[MS1] monoclinic Zn3Mo2O9 (space group P21/m), Pb-on-Mo substitution (site 2 of 2), 1 of 4 replaced (remark: doubtful: it includes the strain energy of another functional's geometry): substitution energy = 8.86 eV
[HSE06] rhombohedral InAl4P4As(11-20) (space group R3m), d_slab = 4.0 Å: electron affinity = 3.47 eV
[PBEsol] tetragonal ScPd7Ga2 (space group I4/mmm) (remark: without LO-TO splitting): top optical phonon = 253 cm⁻¹
[r2SCAN] orthorhombic La2Pt5Zn5 (space group Pmmm), neutral vacant La site (next to 10 Pt and 8 Zn), supercell of 24 atoms: mean outward shift of the defect site's first shell of neighbours = -0.020 Å, largest shift of a host atom = 0.071 Å
[PET-OMat-S (machine-learned potential)] trigonal AgAuCuSn (space group P3m1): elastic constant C44 = 25.00 GPa, Poisson's ratio (Hill average) = 0.436
[PBEsol] monoclinic Nb2VCr21 (space group C2/m): energy of formation = 0.03 eV per atom
[HISS] monoclinic ScGa2AlO6(001) (space group C2/c), d_slab = 7.7 Å: calculated band gap = 5.04 eV
[HSE06+D3(BJ)] laitakarite (Bi4Se3), Ag-on-Bi substitution (6-fold site), with 25% silver: calculated gap between filled and empty levels = 0.000 eV, calculated widest gap near the Fermi level = 0.450 eV
[PBEsol] tetragonal BaCuGa3 (space group I4mm), neutral interstitial O atom, 25 atoms per supercell, pure elements as reference: defect formation energy = -2.44 eV
[HSE06] Ni3AgCu2Sn2 (space group P-4m2): density of states within about 0.4 eV of the Fermi level = 0.376 states/eV per atom
[PBEsol+DMFT] D019 Fe3Ga, Au-on-Ga substitution, 1 of 6 replaced: largest lasting moment of a d shell in the paramagnet = 1.798 μB, largest instantaneous moment of a d shell = 2.362 μB
[PBEsol] Mn2AgSnSe4 (space group I-42m): lattice constant a = 5.858 Å, lattice constant c = 11.86 Å
[optB88-vdW] tetragonal MgLaSn(100) (space group P4/nmm), d_slab = 4.6 Å: density of states within about 0.2 eV of the Fermi level = 0.897 states/eV per atom
[EV93] rhombohedral TiNb2Ru4Al (space group R-3m): density of states within about 0.4 eV of the Fermi level = 0.570 states/eV per atom
[r2SCAN] hexagonal Na2AgAuTe2 (space group P-6m2): lattice constant a = 4.695 Å, lattice constant c = 8.323 Å, density = 6.333 g/cm³, mean distance to the nearest neighbour = 2.946 Å, shortest distance between two atoms = 2.711 Å
[PBEsol] Y3Pd12In (space group P4/mmm), Ta substituting for Y (site 2 of 2), 1 in 6: density of states within about 0.4 eV of the Fermi level = 0.546 states/eV per atom